Simulation summary

Within r2SCAN+rVV10, Bi₂GeS₄ (#62) is found to have a mean phonon frequency (Bi) of 75 cm-1, a mean phonon frequency (Ge) of 111 cm-1 and a mean phonon frequency (S) of 203 cm-1.

Within r2SCAN meta-GGA, PbCuAsO₄ (#2) is found to have a mean phonon frequency (Pb) of 77 cm-1, a mean phonon frequency (Cu) of 162 cm-1, a mean phonon frequency (As) of 318 cm-1 and a mean phonon frequency (O) of 447 cm-1.

Cu₂InBS₄ (#82) was studied in r2SCAN meta-GGA, where its mean phonon frequency (Cu) equals 113 cm-1, its mean phonon frequency (In) equals 128 cm-1, its mean phonon frequency (B) equals 544 cm-1 and its mean phonon frequency (S) equals 294 cm-1.

Within r2SCAN+U, FeS₂O₆ (#2) is found to have a mean phonon frequency (Fe) of 192 cm-1, a mean phonon frequency (S) of 569 cm-1 and a mean phonon frequency (O) of 491 cm-1.

Li2MnF6 (P-3m1) was studied in r2SCAN+U, where its mean phonon frequency (Li) equals 335 cm-1, its mean phonon frequency (Mn) equals 384 cm-1 and its mean phonon frequency (F) equals 329 cm-1.

Within r2SCAN+U, NiCo3F8 (P1) is found to have a mean phonon frequency (Ni) of 228 cm-1, a mean phonon frequency (Co) of 211 cm-1 and a mean phonon frequency (F) of 281 cm-1.

Within r2SCAN+rVV10, C₄H₈CuN₂O₆ (#14) is found to have a mean phonon frequency (N) of 623 cm-1, a mean phonon frequency (H) of 1678 cm-1, a mean phonon frequency (Cu) of 204 cm-1, a mean phonon frequency (C) of 902 cm-1 and a mean phonon frequency (O) of 481 cm-1.

C13H14Cl2CoN2 (Imm2) was studied in r2SCAN+rVV10, where its mean phonon frequency (N) equals 687 cm-1, its mean phonon frequency (H) equals 1688 cm-1, its mean phonon frequency (Co) equals 181 cm-1, its mean phonon frequency (C) equals 858 cm-1 and its mean phonon frequency (Cl) equals 149 cm-1.